(001)-oriented polar orthorhombic Hf0.5Zr0.5O2 (space group Pca2_1) between short-circuited (110)-oriented tungsten electrodes, 8 cation planes thick, ordered alloy, bcc W strained to fit the film, single domain, polarization counted from cubic fluorite, with Si in place of all the outermost cations at its top interface, polarized away from the top interface
functional: PBEsol with a finer k-mesh on r²SCAN+rVV10 geometries
remark: the same calculation in HSE06 missed its lab check; an interface reacted
Schottky barrier for electrons ΦBn (P away from the contact): 1.62 eV

a shorted capacitor of polar (Pca21) Hf0.5Zr0.5O2 (001) between N-ended TiN(111) electrodes, 8 cation planes thick, ordered alloy, rock-salt TiN strained to fit the film, abrupt single-domain model, polarization counted from cubic fluorite, with 1/2 O removed for each outermost cation at its top interface, polarized toward the top interface
functional: LDA on r²SCAN+rVV10 geometries
remark: the same calculation in HSE06 missed its lab check; an electrode reconstructed
Schottky barrier for electrons ΦBn (P away from the contact): 2.19 eV
Schottky barrier for electrons ΦBn (P toward the contact): 2.38 eV
EF − EV at the interface that the polarisation points away from: 1.82 eV
Schottky barrier for holes ΦBp (P toward the contact): 1.64 eV

orthorhombic (Pca2_1) ZrO2(001) ferroelectric capacitor with Ti-terminated TiN(111) electrodes at zero bias, 8 cation planes thick, rock-salt TiN strained to fit the film, abrupt single-domain model, polarization counted from cubic fluorite, with 1/2 O added for each outermost cation at its top interface, polarized toward the top interface
functional: LDA on r²SCAN+rVV10 geometries
remark: the same calculation in HSE06 missed its lab check
Schottky barrier for electrons ΦBn (P away from the contact): 0.75 eV
Schottky barrier for electrons ΦBn (P toward the contact): 0.30 eV
EF − EV at the interface that the polarisation points away from: 3.06 eV
Schottky barrier for holes ΦBp (P toward the contact): 3.51 eV

slab of Pca2_1 Hf0.5Zr0.5O2(111) in contact on both sides with the (111) surface of short-circuited platinum electrodes, 6 cation planes thick, ordered alloy, fcc Pt strained to fit the film, abrupt single-domain model, polarization counted from cubic fluorite, with Nb in place of all the outermost cations and 1/2 O added for each outermost cation at its top interface, polarized away from the top interface
functional: TASK on r²SCAN+rVV10 geometries
remark: the same calculation in HSE06 missed its lab check; an electrode reconstructed
Schottky barrier for electrons ΦBn (P away from the contact): 2.29 eV
Schottky barrier for electrons ΦBn (P toward the contact): 2.86 eV
EF − EV at the interface that the polarisation points away from: 2.99 eV
Schottky barrier for holes ΦBp (P toward the contact): 2.43 eV